Calculated properties

Q: What does PBEsol give for Al<sub>Si</sub> (site 2 of 4) in Ni<sub>3</sub>IrSi<sub>4</sub> (Pm, #6) (6.25% Al-doped)?
A: The lattice constant a is 5.217 Å, the lattice constant b is 3.335 Å, the lattice constant c is 5.758 Å, the mean distance from the doped site to its 8 nearest neighbours is 2.505 Å and the change in volume per atom is 0.333 %.

Q: What does PBE+D3(BJ) give for NdLaTe6 (Amm2)?
A: The lattice constant a is 4.356 Å, the lattice constant b is 4.361 Å, the lattice constant c is 25.77 Å, the density is 7.115 g/cm³, the mean distance to the nearest neighbour is 3.146 Å and the mean spacing of the layers is 12.88 Å.

Task: estimate the PBE result for Mn substituting for Zn in CdZnTe2 (P3m1) (under +2% of biaxial strain in the (0001) plane, 25% Mn).
Answer: lattice constant a 4.601 Å, lattice constant c 7.341 Å, mean distance from the doped site to its 4 nearest neighbours 2.772 Å and change in volume per atom 0.115 %

Q: What does PBE+D3(BJ) give for MoVS<sub>4</sub> (P-6m2, #187)?
A: The lattice constant a is 3.145 Å and the lattice constant c is 11.82 Å.

Q: What does PBEsol give for ordered Hf<sub>0.5</sub>Ti<sub>0.5</sub>O<sub>2</sub> (P-42<sub>1</sub>m, #113)?
A: The lattice constant a is 4.710 Å and the lattice constant c is 6.163 Å.

Experiment gives In2O3 (R-3c) a = 5.478, c = 14.51 Å (rhombohedral) and a density of 7.31 g/cm³ (rhombohedral).
Q: What does PBEsol give for rhombohedral indium oxide?
A: The lattice constant a is 5.517 Å, the lattice constant c is 14.54 Å, the density is 7.219 g/cm³, the mean distance to the nearest neighbour is 2.132 Å and the shortest distance between two atoms is 2.132 Å.

Task: estimate the PBE+D3(BJ) result for Ta<sub>Mo</sub> in ordered W<sub>0.5</sub>Mo<sub>0.5</sub>S<sub>2</sub> (R3m, #160) (1 out of 4).
Answer: lattice constant a 3.182 Å, lattice constant c 35.46 Å, mean distance from the doped site to its 6 nearest neighbours 2.430 Å and change in volume per atom 0.068 %

Task: estimate the LDA result for PdZn (R-3m, #166).
Answer: lattice constant a 2.830 Å and lattice constant c 11.92 Å

Experimentally, CdSnO3 (R-3) has a = 5.453, c = 14.96 Å (ilmenite, 298 K). Experimentally, CdSnO3 (perovskite type, Pnma) has a density of 7.615 g/cm³ (X-ray cell volume).
Task: estimate the PBEsol result for ilmenite CdSnO3 (R-3).
Answer: lattice constant a 5.475 Å, lattice constant c 14.93 Å, density 7.173 g/cm³, mean distance to the nearest neighbour 2.088 Å and shortest distance between two atoms 2.055 Å

Task: estimate the PBE result for ordered Ga<sub>0.5</sub>Al<sub>1.5</sub>O<sub>3</sub> (R3, #146).
Answer: lattice constant a 4.872 Å and lattice constant c 13.24 Å

Task: estimate the r2SCAN result for Ge<sub>Al</sub> in AlN (aluminum nitride) (F-43m, #216) (1 out of 27).
Answer: lattice constant a 4.372 Å, mean distance from the doped site to its 4 nearest neighbours 1.882 Å and change in volume per atom 0.124 %

Task: estimate the PBEsol result for S<sub>P</sub> (next to 4 Nb and 2 Ta) in ordered Ta<sub>0.5</sub>Nb<sub>0.5</sub>P (Imm2, #44) (1 out of 18).
Answer: lattice constant a 3.304 Å, lattice constant b 3.309 Å, lattice constant c 11.33 Å, mean distance from the doped site to its 6 nearest neighbours 2.513 Å and change in volume per atom -0.105 %

Q: What does r2SCAN give for InGaSbAs (R3m, #160)?
A: The lattice constant a is 4.327 Å and the lattice constant c is 21.42 Å.

Q: What does PBEsol give for TaRuCoAl (P4mm)?
A: The lattice constant a is 3.069 Å and the lattice constant c is 5.791 Å.

Q: What does PBE give for Pd<sub>Rh</sub> in RhPt<sub>2</sub> (P-3m1, #164) (11.1% Pd doping, in-plane biaxial strain of +1.5%, (0001) orientation (pseudocubic {111}))?
A: The lattice constant a is 2.819 Å, the lattice constant c is 6.701 Å, the mean distance from the doped site to its 12 nearest neighbours is 2.794 Å and the change in volume per atom is 0.112 %.

Q: What does PBEsol give for AgPtCu (P3m1, #156)?
A: The lattice constant a is 2.737 Å and the lattice constant c is 6.639 Å.